Simulation summary

| crystal | space group | system | functional | remark | result |
|---|---|---|---|---|---|
| hydroxyl-covered wurtzite-type ZnO(0001) bearing 5.6 bridge-bonded OH groups per square nanometer | - | F atom (bonded to Zn of the surface; accepting an H bond from O) of reacted NF3 (split into NO (with O from the slab, on O) and 3 × F (on Zn)), at a coverage of 0.92/nm² | r2SCAN ΔSCF on r2SCAN+rVV10 geometries | not checked against measurements; the slab has an unscreened polarization field; other products may be lower | F 1s binding energy shift relative to F bonded to N in gas-phase NF3 -7.86 eV; initial-state component of the F 1s binding energy shift with respect to F bound to N in gaseous NF3 -5.71 eV; screening contribution to the F 1s binding energy shift with respect to F bound to N in gaseous NF3 -2.15 eV |
| Si0.5Ge0.5(100)-(2×1) with the dangling bond of every dimer atom saturated by one H | - | F atom (bonded to Si of the surface) of reacted SF4 (split into F3S (on Ge) and F (on Si)), at a coverage of 0.82/nm² | r2SCAN ΔSCF on r2SCAN+rVV10 geometries | not checked against measurements; one random arrangement of the alloy; other products may be lower | E_B(F 1s) minus mean E_B of the 4 F bonded to S in gaseous SF4 -3.67 eV; F 1s initial-state CLS relative to the F bonded to S in the free SF4 molecule, mean of 4 such atoms -1.62 eV; CLS_FS of F 1s with respect to F bonded to S in gaseous SF4, a mean over 4 such atoms -2.05 eV |
| CaF2 | Fm-3m | Na on Ca's site next to a vacancy of F, charge 0, atom: F with 1 Na at 2.28 Å and 3 Ca at 2.30 Å, 2.3 Å from the defect | PBEsol ΔSCF on r2SCAN geometries | such values missed their lab check, which had only other elements | F 1s core-level shift relative to the perfect crystal -0.37 eV |
| AlN(10-10) with one OH on each surface Al atom and one H on each surface N atom | - | F atom (in F6W; bonded to W; one of 4 alike) of reacted WF6 (turned into F6OW (with O from the slab, on Al)), at a coverage of 1.08/nm² | PBEsol ΔSCF on r2SCAN+rVV10 geometries | not checked against measurements; the surface is metastable, as it has a lower form; other products may be lower | F 1s binding energy shift relative to F bonded to W in gas-phase WF6 -3.00 eV |